Simulation summary

According to DFT-r2SCAN, the (110) surface plane of tetragonal Ti2Ag3 (space group P4/nmm) (7.1-Å-thick slab) has a vacuum work function of 4.26 eV. According to HISS, the (101) surface plane of tetragonal Ti5AlPb2 (space group I4/mcm) (11.6-Å-thick slab) has a vacuum work function of 3.86 eV. At the DFT-r2SCAN level, the (100) surface of YNiGe2 (space group Cmcm) (6.1 Å film) shows a vacuum work function of 4.25 eV. At the r²SCAN+SOC level, the (010) surface plane of monoclinic Y2Cu2Ga (space group C2/c) (10.8-Å-thick slab) shows a vacuum work function of 3.36 eV.